Crystal	Symmetry	System	Method	Optical absorption edge taken at α = 1 μm⁻¹ [eV]
SrLiP	P4/nmm	gap: G0W0, wavelength: 589, thickness: 100	r2SCAN+rVV10 with independent particles and G0W0's gap, where absorption reaches 1 per μm	1.94